With DFT-PBEsol, we obtain for orthorhombic W₂CoPt (space group Pmm2) a mean atomic volume of 14.0 A^3/atom.

With PET-OMat-S (machine-learned potential), we obtain for orthorhombic In₃GaPSb₂As (space group Pmm2) (ε_[001] = -1%, uniaxial) a mean atomic volume of 30.5 A^3/atom.